Simulation summary

orthorhombic HgO by rev-vdW-DF2 => computed smallest direct gap 1.425 eV
Pb3Sn2SeTe4 (space group Imm2, no. 44) by HSE06 => computed smallest direct gap 0.597 eV
POF (space group P2_1, no. 4) by HSE06+D3 => computed smallest direct gap 5.609 eV
stibnite Sb2S3, -0.75% uniaxial strain parallel to [001] by rev-vdW-DF2 => computed smallest direct gap 1.192 eV; vs expt.: unstrained Sb2S3 (Pnma): smallest direct gap 1.72 eV (single crystal, optical absorption)
C11H15AgCl2N2O2 (space group P1, no. 1) by r2SCAN+D3(BJ)-ATM => computed smallest direct gap 0.948 eV
InAlTe2 (space group Cm, no. 8) by r²SCAN => computed smallest direct gap 0.850 eV
Ge6SSe3Te2 (space group P3m1, no. 156) by WC => computed smallest direct gap 0.627 eV
K2PbAs2 (space group Ibam, no. 72) by DD-r2SCANH => computed smallest direct gap 1.349 eV
C7H6IN3O4S2 (space group P1) by rVV10 => computed smallest direct gap 3.135 eV
KTlO (space group C2/m, no. 12), uniaxial strain ∥ [010]: -3.6%, transverse dimensions constant by LDA => computed smallest direct gap 1.733 eV
Cs4RbKSb2 (space group P-6m2) by SCAN0 => computed smallest direct gap 1.505 eV
CaSeO3 (space group P2_1/c, no. 14) by HSE06 => computed smallest direct gap 6.011 eV
GaSc2N3 (space group Cmcm, no. 63), biaxial ε_∥ = -3%, (100) plane by HSE06 => computed smallest direct gap 2.237 eV
Y4Ta3NbO16 (space group C2, no. 5) by PBEsol => computed smallest direct gap 3.672 eV
ZrSn2PtSe8 (space group P2/m), at 4 GPa by r2SCAN+D3(BJ) (remark: doubtful: the gap is so narrow that the bands may be crossed or inverted) => computed smallest direct gap 0.432 eV
Rb2SiH6 (space group Fm-3m, no. 225), biaxial ε_∥ = -2%, (111) plane by mTASK => computed smallest direct gap 7.167 eV